Simulation summary

Al–Hf–Si–O glass (33.5 at.% Al, 2.7 at.% Hf, 2.7 at.% Si and 61.1 at.% O) by r2SCAN+rVV10 (remark: a learned potential made the glass) -> harmonic heat capacity (100 K) 0.192 J/(g K), harmonic heat capacity (150 K) 0.339 J/(g K), harmonic heat capacity (200 K) 0.470 J/(g K), harmonic heat capacity (250 K) 0.578 J/(g K), harmonic heat capacity (300 K) 0.663 J/(g K), harmonic heat capacity (400 K) 0.782 J/(g K)
Hf–Si–Ta–O glass (19.1 at.% Hf, 11.2 at.% Si, 2.6 at.% Ta and 67.1 at.% O) by r2SCAN (remark: a learned potential made the glass) -> static dielectric constant 11.806
Ga2O3 glass, Nb_Ga, site average by HSE06 (remark: this method missed its lab check; a learned potential made the glass; only 1 of 6 sites gave a value) -> vertical level above valence band (charge +2 to +1) 4.11 eV, vertical level below conduction band (charge +2 to +1) -0.32 eV
SiAsSe glass (atomic ratio Si:As:Se = 29:38:33) by r2SCAN+rVV10 (remark: a learned potential made the glass) -> density 3.80 g/cm³